Formula & Symmetry & Case & measured & Theory & Result \\
\hline
In3Mn2Li3O8 & P3m1 & - & - & r²SCAN+U & ρ_calc 5.46 g/cc; energy relative to competing phases 27 meV per atom \\
La3I5 & C2/m & - & - & r²SCAN+rVV10 & ρ_calc 5.80 g/cc; energy relative to competing phases 53 meV per atom; E_coh 4.00 eV atom⁻¹; density of states at the Fermi energy 0.52 per eV per atom \\
NaMn2CrO6 & C2/m & - & - & r²SCAN+rVV10 & ρ_calc 4.08 g/cc; energy relative to competing phases 35 meV per atom; E_coh 5.06 eV atom⁻¹ \\
RuYBa2O6 & Fm-3m & - & - & hybrid DFT (HSE06) & ρ_calc 6.46 g/cc \\
Co2Fe6Ti3Y & P3m1 & - & - & DFT (r2SCAN) & ρ_calc 6.77 g/cc; energy relative to competing phases 72 meV per atom; E_coh 4.78 eV atom⁻¹; density of states at the Fermi energy 0.66 per eV per atom \\
Pd7Mg4As6 & Im-3m & - & - & DFT (PBE) & ρ_calc 7.34 g/cc; energy relative to competing phases -29 meV per atom; E_coh 3.47 eV atom⁻¹; density of states at the Fermi energy 0.47 per eV per atom \\
NbGdN2S & P3m1 & - & - & DFT (PBE) & ρ_calc 6.75 g/cc; energy relative to competing phases 105 meV per atom; E_coh 6.17 eV atom⁻¹ \\
CuPtLa & P-62m & - & - & DFT (r2SCAN) & ρ_calc 10.51 g/cc; energy relative to competing phases 78 meV per atom; E_coh 5.27 eV atom⁻¹; density of states at the Fermi energy 0.44 per eV per atom \\
Ti2TaC2 & C2/m & - & - & DFT (PBE) & ρ_calc 8.04 g/cc; energy relative to competing phases -35 meV per atom; E_coh 7.66 eV atom⁻¹; density of states at the Fermi energy 0.29 per eV per atom \\
WOCl3 & P-42_1m & - & - & r²SCAN+U+rVV10 & ρ_calc 4.58 g/cc; energy relative to competing phases -25 meV per atom \\
K2PtSbAs & Amm2 & no spin & - & DFT (r2SCAN) & ρ_calc 5.09 g/cc; E_coh 3.15 eV atom⁻¹ \\
Co2VScSb2 & I-42d & - & - & DFT (PBE) & ρ_calc 7.28 g/cc; energy relative to competing phases -86 meV per atom; E_coh 4.68 eV atom⁻¹ \\
SnKI3 & Pnma & - & - & DFT (r2SCAN) & ρ_calc 4.18 g/cc; energy relative to competing phases 1 meV per atom; E_coh 2.58 eV atom⁻¹ \\
AlSbI6 & P-1 & - & AlSbI6 (monoclinic): density = 4.39 g/cm³ (calculated from X-ray cell) & DFT (PBE) & ρ_calc 3.77 g/cc; energy relative to competing phases 25 meV per atom; E_coh 2.24 eV atom⁻¹ \\
VCoCa2O5 & Ima2 & - & - & r²SCAN+U & ρ_calc 4.08 g/cc; energy relative to competing phases 72 meV per atom \\
CrBiTeO6 & P-31c & - & - & DFT (PBE) & ρ_calc 6.75 g/cc; energy relative to competing phases 29 meV per atom; E_coh 4.46 eV atom⁻¹ \\
AlPO4 & Cmcm & - & AlPO4 (phase not stated): density = 2618 kg/m³, or 2.618 g/cm³ (single crystal) & DFT (PBE) & ρ_calc 3.36 g/cc; energy relative to competing phases 102 meV per atom; E_coh 5.76 eV atom⁻¹ \\
BiMnO(AsO4) & P-1 & - & - & r²SCAN+rVV10 & ρ_calc 6.42 g/cc; energy relative to competing phases 28 meV per atom; E_coh 4.55 eV atom⁻¹ \\
IO2 & P21/c & - & density = 4.97 g/cm³ & r²SCAN+rVV10 & ρ_calc 5.22 g/cc; energy relative to competing phases 52 meV per atom; E_coh 2.60 eV atom⁻¹ \\
C14 ScMn2 & P63/mmc & no spin & - & DFT (r2SCAN) & ρ_calc 6.29 g/cc; E_coh 3.30 eV atom⁻¹; density of states at the Fermi energy 1.062 per eV per atom \\
Nb5Au7 & P3m1 & - & - & DFT (r2SCAN) & ρ_calc 14.74 g/cc; E_coh 4.81 eV atom⁻¹; density of states at the Fermi energy 0.52 per eV per atom \\
GdTcO4I2 & I-4m2 & - & - & r²SCAN+rVV10 & ρ_calc 4.88 g/cc; energy relative to competing phases 102 meV per atom; E_coh 4.97 eV atom⁻¹ \\
BiAuNa2 & Cmcm & - & - & r²SCAN+rVV10 & ρ_calc 7.26 g/cc; energy relative to competing phases -18 meV per atom; E_coh 2.56 eV atom⁻¹ \\
NbTiO4 & Cmmm & - & - & DFT (PBE) & ρ_calc 4.99 g/cc; energy relative to competing phases 37 meV per atom; E_coh 6.90 eV atom⁻¹; density of states at the Fermi energy 0.56 per eV per atom \\
cubic perovskite CdTlF3 & - & - & density = 7.309 g/cm³ (perovskite (cubic), 298 K, X-ray) & DFT (PBE) & ρ_calc 6.86 g/cc; energy relative to competing phases 8 meV per atom; E_coh 3.26 eV atom⁻¹ \\
TiZnLi2O4 & P2_1 & - & - & DFT (PBEsol) & ρ_calc 3.54 g/cc \\
CsFeGeO4 & Cc & - & - & r²SCAN+U & ρ_calc 4.22 g/cc; energy relative to competing phases 18 meV per atom \\
TlAuS2 & Cmcm & - & - & DFT (r2SCAN) & ρ_calc 6.37 g/cc; energy relative to competing phases 76 meV per atom; E_coh 3.04 eV atom⁻¹ \\
Ni2Nb2ZrB4 & Immm & - & - & DFT (r2SCAN) & ρ_calc 7.45 g/cc; energy relative to competing phases 46 meV per atom; E_coh 6.56 eV atom⁻¹; density of states at the Fermi energy 0.26 per eV per atom \\
LaSiI & P-3m1 & - & - & optB86b-vdW & ρ_calc 5.39 g/cc; energy relative to competing phases -45 meV per atom; density of states at the Fermi energy 0.33 per eV per atom \\
Li2CoF4 & Cmmm & - & - & r²SCAN+rVV10 & ρ_calc 3.48 g/cc; energy relative to competing phases 85 meV per atom; E_coh 4.40 eV atom⁻¹ \\
NiSeS & Pca2_1 & - & - & r²SCAN+rVV10 & ρ_calc 5.42 g/cc; energy relative to competing phases 105 meV per atom; E_coh 3.86 eV atom⁻¹ \\